Computed values

TiPdAu6 (C2/m), +2% axial strain in the [100] direction
functional: EAM (force field)
average volume per atom: 17.0 Å3/atom

CsRbK2Sr4Bi4 (I4mm), -0.8% (001) biaxial strain
functional: r2SCAN
average volume per atom: 47.4 Å3/atom

MnPd11 (Immm), spins ferromagnetic
functional: PBEsol
average volume per atom: 14.5 Å3/atom

CrIr (P4/mmm)
functional: r2SCAN
remark: doubtful: a missing or small moment may come from starting with too little spin, or none
average volume per atom: 12.9 Å3/atom